rev-vdW-DF2 predicts that Al3Te4 in C2/m has a lattice constant a of 7.011 Å, a cell parameter along the b axis of 4.047 Å, a lattice parameter c of 13.53 Å, a density ρ of 5.194 g/cc, an average nearest-neighbor distance of 2.767 Å and an average distance from Te to its 3 nearest neighbors of 2.779 Å.
GW (G₀W₀@HSE06) predicts that LiLa2FeO6 in R-3 (remark: not the ground state) has a calculated widest band gap in the vicinity of the Fermi level of 3.306 eV and a calculated electronic gap between occupied and empty levels of 3.306 eV.
HSE06 hybrid DFT gives Mo substituting for V (site 1 of 2) in LiPVO4F in P-1 (16.7% Mo) (remark: doubtful: two programs disagree under PBEsol) a largest local spin magnetic moment μ_spin of 1.956 μ_B.
MACE-MPA-0 (machine-learned potential) gives Ti8CoNi3 in C2/m a bulk modulus K of 145 GPa.
r2SCAN+D3(BJ) predicts that a neutral missing Se atom (v_Se) (site 5 of 7) in ordered Hf0.75Zr0.25Se1.75Te0.25 in P3m1 (36-atom supercell) has a N(E) within ~0.4 eV of EF of 0.320 states/eV per atom.
HSE06 hybrid DFT gives the (100) face of La2AgCu in Pmn2_1 (4.7 Å slab) a vacuum work function of 2.89 eV.
vdW-DF2 predicts that the (11-20) face of Ti3NiS6 in R-3 (8.6 Å slab) has a vacuum work function of 5.74 eV.
HSE06 hybrid DFT gives a Lu dopant on a Ba site (Lu_Ba) in B8 BaO (12.5% Lu doping) (remark: doubtful: the k-mesh, or the interpolation on it, may be too coarse) a calculated widest band gap in the vicinity of the Fermi level of 3.700 eV, a net spin magnetisation per cell of 0.250 μ_B and a largest local spin magnetic moment μ_spin of 0.011 μ_B. As measured, undoped BaO (rocksalt, Fm-3m) has a band gap of 4.0 eV.
GGA-PBEsol gives neutral antisite Ti on the Hf sublattice (Ti_Hf) in HfWTi3C5 in R3m (40-atom cell, μi = μi(pure element)) an E_form of -0.03 eV.
PBEsol+DMFT gives the (110) face of ScMnRh2 in Fm-3m (6.5 Å slab) a calculated band gap Eg of 0.00 eV.
GGA-PBEsol gives the (001) face of Mg2PdSn2 in I4_1/amd (9.8 Å slab) a surface energy σ of 0.79 J/m2.
r2SCAN meta-GGA gives a Rh dopant on a Zr site (Rh_Zr) in c-Zr3N4 (16.7% Rh doping) a ⟨dNN⟩ (dopant site, 8-fold coordination) of 2.324 Å and a relative variation of the volume per atom of 1.705 %.
DFT-LDA predicts that the (11-20) surface of ZrTiC2 in R-3m (4.8 Å film) has a vacuum work function of 3.98 eV.
HSE06 hybrid DFT gives the (110) face of full-Heusler ZrNi2Ga (6.4 Å slab) (remark: doubtful) a N(E) within ~0.2 eV of EF of 0.321 states/eV per atom.
r2SCAN meta-GGA predicts that the (110) face of Pt3Ni7 in C2/m (14.0 Å slab) has a calculated band gap Eg of 0.00 eV.
r2SCAN meta-GGA gives a neutral missing Mn atom (v_Mn) in Sr2MnFeO6 in P4/mmm (40-atom supercell) an average outward relaxation of the first-neighbor shell around the defect of 0.184 Å and a largest host-atom relaxation distance of 0.212 Å.